Calculated properties

Task: estimate the r2SCAN meta-GGA result for MnFe2Pb3 (space group Cmmm).
Answer: N(E) within ~0.2 eV of E_F 0.686 states/eV per atom, spin polarization near the Fermi level -51.56 % and max. atomic spin moment m_s 3.874 μB

Task: estimate the DFT (PBEsol) result for tetragonal Os4FeGa5 (space group P4/mmm) (+1.6% equibiaxial strain in (110), other strain components zero).
Answer: N(E) within ~0.2 eV of E_F 0.884 states/eV per atom, spin polarization near the Fermi level -19.82 %, max. atomic spin moment m_s 1.532 μB and average in-plane normal stress (+ tensile, − compressive) 7.627 GPa

Task: estimate the r2SCAN meta-GGA result for rhombohedral Mo2ZnC (space group R-3m).
Answer: N(E) within ~0.2 eV of E_F 0.688 states/eV per atom, average electron speed at the Fermi level 3.894 10⁵ m/s, G_H 79.12 GPa, E_VRH 207.7 GPa, elastic constant C11 331.7 GPa and elastic constant C12 76.11 GPa

Task: estimate the r2SCAN meta-GGA result for monoclinic Ru7Ni (space group P2/m) (constrained to the Fe7Ni lattice).
Answer: N(E) within ~0.2 eV of E_F 1.063 states/eV per atom

Q: What does r2SCAN-L give for AuAl8 (space group I4/mmm) (+1.5% biaxial strain in the (100) plane, other dimensions held)?
A: The N(E) within ~0.2 eV of E_F is 0.335 states/eV per atom.

Q: What does r2SCAN+SOC give for orthorhombic ordered Zr1.5Ti1.5TaN (space group Fmmm)?
A: The N(E) within ~0.2 eV of E_F is 0.669 states/eV per atom.

Q: What does vdW-DF-C09 give for orthorhombic Mo2IrCu2Pt3 (space group Pmm2)?
A: The N(E) within ~0.2 eV of E_F is 0.887 states/eV per atom.

Task: estimate the vdW-DF-C09 result for Nb7Mo (space group P4/mmm) (-1.5% biaxial strain in the (110) plane).
Answer: N(E) within ~0.2 eV of E_F 1.259 states/eV per atom

Q: What does DFT (PBEsol) give for TiAl2 (space group Cmmm)?
A: The N(E) within ~0.2 eV of E_F is 0.445 states/eV per atom.

Task: estimate the AM05 result for monoclinic Ta3Zr2Fe2 (space group C2/m).
Answer: N(E) within ~0.2 eV of E_F 0.912 states/eV per atom

Q: What does HSE06 hybrid DFT give for cubic NbPt2Al (space group Fm-3m)?
A: The N(E) within ~0.2 eV of E_F is 0.475 states/eV per atom and the average electron speed at the Fermi level is 6.076 10⁵ m/s.

Q: What does r2SCAN meta-GGA give for orthorhombic BaCo2Ga5 (space group Immm)?
A: The N(E) within ~0.2 eV of E_F is 0.520 states/eV per atom.

Task: estimate the HSE06 hybrid DFT result for tetragonal PdAuSb4 (space group P4/mmm).
Answer: N(E) within ~0.2 eV of E_F 0.296 states/eV per atom

Task: estimate the r2SCAN meta-GGA result for tetragonal MnRu2Al3 (space group P4/mmm) (constrained to the MnFe2Al3 lattice) (remark: doubtful: a control may not isolate what it is meant to, or may not be quite as described).
Answer: N(E) within ~0.2 eV of E_F 0.439 states/eV per atom, spin polarization near the Fermi level -20.91 %, max. atomic spin moment m_s 2.931 μB and orbital moment m_orb of the most strongly magnetic element 0.024 μB

Q: What does HSE06 hybrid DFT give for Hf3Cr2C4N (space group R3m) (remark: doubtful: the result may owe much to the strain of another method's geometry)?
A: The N(E) within ~0.2 eV of E_F is 0.131 states/eV per atom and the spin polarization near the Fermi level is 33.60 %.

Task: estimate the DFT-LDA result for rhombohedral Ta2Cr3Ru (space group R-3m).
Answer: N(E) within ~0.2 eV of E_F 1.473 states/eV per atom